Computed values

Crystal & Symmetry & Theory & Mixing enthalpy with respect to F-43m ZnS and F-43m CdS [meV/atom] \\
\hline
ZnCdS2 & P-4m2, tetragonal & PET-OMAD-S (machine-learned potential) & 14.96 \\
ZnCd3S4 & P-43m & TPSS & 10.84 \\